DFT results

We ran HISS on near-interface H interstitial in GeO2/Ge(001) (depth 2.5 Å in Ge (interface 2), bonded to 1 O in charge state +1 and to 1 Ge in charge state -1) (remark: one site in one model; a metastable level in HSE06; includes a wider rearrangement of the stack; not converged with the cell's size; its depth differs with its charge; the same calculation in HSE06 missed its lab check) and found that its (+1/0) charge transition level above the Ge VBM is 0.67 eV.